Calculated properties

Within r2SCAN, the (111) face of Bi3TiO7 (C2221) (O-terminated, with Ti beneath) is found to have a workfunction of 6.2 eV. Within r2SCAN, the (001) face of D022 VNi3 (VNi-terminated, with 2 Ni beneath) is found to have a workfunction of 4.7 eV. The (100) face of ScTi2 (Cmcm) (Sc-terminated, with Ti beneath) was studied in r2SCAN, where its workfunction equals 3.0 eV. Within r2SCAN, the (111) surface of ZrRu3C (Pm-3m) (ending in ZrRu3 over C) is found to have a workfunction of 4.9 eV. Within r2SCAN, the (101) face of TiAu2 (I4/mmm) (terminated by a half-occupied layer of Ti, with Au beneath) is found to have a workfunction of 3.4 eV. Within r2SCAN, the (01-12) face of Sc2Co3Ir (R-3m) (terminated by a half-occupied layer of Co, with Sc beneath) is found to have a workfunction of 3.8 eV. Within r2SCAN, the (01-12) face of K8Na3Tl13 (R-3m) (terminated by 2 Na, with K beneath) is found to have a workfunction of 2.4 eV. The (011) surface of Cu2AlS3 (Imm2) (ending in Cu over S and Al) was studied in r2SCAN, where its workfunction equals 5.4 eV. Within r2SCAN, the (001) face of YCu2Si2 (I4/mmm) (Si-terminated, with 2 Cu beneath) is found to have a workfunction of 4.8 eV. The (10-11) face of Zr5AlSb3 (P63/mcm) (Sb-terminated, with Zr beneath) was studied in r2SCAN, where its workfunction equals 3.9 eV. The (0001) face of La3Ni13B2 (P6/mmm) (terminated by 3 Ni, with LaB2 beneath) was studied in r2SCAN, where its workfunction equals 4.9 eV. Within r2SCAN, the (100) face of Nb2P5 (Pnma) (P-terminated, with P beneath) is found to have a workfunction of 4.5 eV.